Simulation summary

HSE06 hybrid DFT predicts that a (100)-oriented film of Mn2AlSi (about 8 Å thick, orientation given in the ordered crystal's axes, with zinc in place of the outermost aluminum) has a theoretical band gap of 0.00 eV.